1. Hf2ZrTi3Ge2Si [Amm2]: MACE-MPA-0 (machine-learned potential) Voigt–Reuss–Hill shear modulus 86.19 GPa, Hill-averaged Young's modulus 217.0 GPa, Poisson's ratio (Voigt–Reuss–Hill average) 0.259, aggregate compressional wave velocity VP 5.745 km s⁻¹, transverse elastic wave velocity in the polycrystal 3.277 km s⁻¹, Debye temperature (elastic) 416.9 K
2. WCoNi6 [P4/mmm]: EAM (force field) Voigt–Reuss–Hill shear modulus 55.73 GPa, Hill-averaged Young's modulus 152.8 GPa, C11 217.6 GPa, C12 203.0 GPa, C13 176.8 GPa, C33 224.8 GPa
3. Ta3TiMn8W4 [Pm-3m]: PET-OMat-S (machine-learned potential) Voigt–Reuss–Hill shear modulus 102.5 GPa, Hill-averaged Young's modulus 269.8 GPa, C11 414.3 GPa, C12 160.8 GPa, C44 88.86 GPa, Poisson's ratio (Voigt–Reuss–Hill average) 0.317
4. Ta5Cr4 [I4/mmm]: PET-OMat-S (machine-learned potential) Voigt–Reuss–Hill shear modulus 59.56 GPa, Hill-averaged Young's modulus 163.1 GPa, C11 302.3 GPa, C12 167.3 GPa, C13 151.4 GPa, C33 322.9 GPa
5. TiTa2Mo [Pm-3m]: PET-MAD-S 1.6 (machine-learned potential) Voigt–Reuss–Hill shear modulus 52.19 GPa, Hill-averaged Young's modulus 139.6 GPa, highest Γ-point phonon frequency of the simulation cell 234.9 cm^-1, energy per atom referenced to the Fm-3m atomic arrangement -2.347 meV/atom, Poisson's ratio (Voigt–Reuss–Hill average) 0.337, aggregate compressional wave velocity VP 4.182 km s⁻¹
6. Sn2C9Si5 [R3m]: PET-OMat-S (machine-learned potential) Voigt–Reuss–Hill shear modulus 68.49 GPa, Hill-averaged Young's modulus 178.7 GPa, C11 203.3 GPa, C12 115.6 GPa, C13 98.82 GPa, C33 375.4 GPa
7. NiAu4 [I4/mmm]: EAM (force field) Voigt–Reuss–Hill shear modulus 32.28 GPa, Hill-averaged Young's modulus 90.70 GPa, Poisson's ratio (Voigt–Reuss–Hill average) 0.405, aggregate compressional wave velocity VP 3.373 km s⁻¹, transverse elastic wave velocity in the polycrystal 1.348 km s⁻¹, Debye temperature (elastic) 181.1 K
8. Cr3Fe3Ge2 [R32]: PET-OMat-S (machine-learned potential) Voigt–Reuss–Hill shear modulus 80.65 GPa, Hill-averaged Young's modulus 208.6 GPa, C11 269.8 GPa, C12 112.7 GPa, C13 123.0 GPa, C33 256.2 GPa
9. TiBi2 [Pnma]: PET-OMat-S (machine-learned potential) Voigt–Reuss–Hill shear modulus 32.76 GPa, Hill-averaged Young's modulus 84.21 GPa, Poisson's ratio (Voigt–Reuss–Hill average) 0.285, aggregate compressional wave velocity VP 3.275 km s⁻¹, transverse elastic wave velocity in the polycrystal 1.796 km s⁻¹, Debye temperature (elastic) 202.8 K
10. W2Nb2C3 [C2/m]: PET-MAD-S 1.6 (machine-learned potential) Voigt–Reuss–Hill shear modulus 130.6 GPa, Hill-averaged Young's modulus 337.5 GPa, Poisson's ratio (Voigt–Reuss–Hill average) 0.292, aggregate compressional wave velocity VP 6.128 km s⁻¹, transverse elastic wave velocity in the polycrystal 3.323 km s⁻¹, Debye temperature (elastic) 484.6 K
11. LuScO3 [R3c]: MACE-MPA-0 (machine-learned potential) Voigt–Reuss–Hill shear modulus 82.61 GPa, Hill-averaged Young's modulus 211.8 GPa, C11 299.6 GPa, C12 138.6 GPa, C13 95.49 GPa, C33 224.6 GPa
12. Ir3Zn4 [R-3m]: SevenNet-l3i5 (machine-learned potential) Voigt–Reuss–Hill shear modulus 50.99 GPa, Hill-averaged Young's modulus 139.8 GPa, C11 272.5 GPa, C12 156.4 GPa, C13 115.6 GPa, C33 307.7 GPa